Simulation summary

When HfTi5C3 in C2/m is calculated with DFT (r2SCAN), the net magnetization is 0.00 μ_B/atom.